[GGA-PBEsol] Sn2TaBa3O9 (#10), neutral V_{Ba} center (site 1 of 2), 30-atom supercell, referenced to the pure elements: energy of formation = 3.61 eV
[HSE06 hybrid DFT] GeTe, neutral V_{Ge} center in a sheet, in the germanium-rich limit, using a cell of 36 atoms (remark: doubtful: it includes the strain energy of another functional's geometry): energy of formation = 1.04 eV
[GGA-PBEsol] AgMo7 (#123), neutral Mo_{Ag} center, in the molybdenum-rich limit, using a cell of 32 atoms: energy of formation = -0.07 eV
[r2SCAN+rVV10] CuBa4NaC2O10 (#121), neutral Ba_{i} center, 36-atom supercell, referenced to the pure elements: energy of formation = 2.51 eV
[GGA-PBEsol] Cu2AgPd3 (#123), neutral V_{Ag} center, 24-atom supercell, referenced to the pure elements: energy of formation = 1.79 eV
[HSE06 hybrid DFT] Cu3CoTi4 (#107), neutral V_{Ti} center (site 2 of 3), 32-atom supercell, referenced to the pure elements (remark: doubtful: it includes the strain energy of another functional's geometry): energy of formation = 2.47 eV
[GGA-PBEsol] Zn2Ag2SrBa (#164), neutral V_{Ag} center, 24-atom supercell, referenced to the pure elements: energy of formation = 0.77 eV
[mBEEF] SnZr2MoS8 (C2/m), neutral Zr vacancy, 24-atom cell, from the pure elements (remark: doubtful: it includes the strain energy of another functional's geometry): energy of formation = 7.07 eV